We ran DFT-PBEsol on the (0 1 0) Al₂GaP₃ surface (Cmc2₁) (10.0 Å film) and found that its ionization energy is 5.56 eV. When cesium hydrogen sulfide (CsHS) (I4/m) is calculated with hybrid DFT (HSE06), the atomic volume is 26.9 Å3/atom.